Calculated properties

evGW0 from PBE predicts that CsCd4As3 (P4/mmm) has a lowest direct quasiparticle bandgap at the evGW₀ level of 0.74 eV.

evGW0 from PBE predicts that double perovskite Ba2YSbO6 (Fm-3m) has a lowest direct quasiparticle bandgap at the evGW₀ level of 6.45 eV.

evGW0 from r2SCAN gives Li4Sr3Si2N6 (C2/m) a lowest direct quasiparticle bandgap at the evGW₀ level of 4.01 eV.

evGW0 from r2SCAN gives I2O5 (P21/c) a lowest direct quasiparticle bandgap at the evGW₀ level of 4.70 eV.

evGW0 from r2SCAN predicts that Cd3Ti4S8Cl6 (P-3, No. 147) has a lowest direct quasiparticle bandgap at the evGW₀ level of 1.39 eV.

evGW0 from r2SCAN gives Sc2(CN2)3 (P63/mcm) a lowest direct quasiparticle bandgap at the evGW₀ level of 5.31 eV.

evGW0 from r2SCAN predicts that Tl4V2O7 (P-3m1, No. 164) has a lowest direct quasiparticle bandgap at the evGW₀ level of 4.54 eV.

evGW0 from r2SCAN predicts that KBeSb (P-6m2, No. 187) has a lowest direct quasiparticle bandgap at the evGW₀ level of 2.23 eV.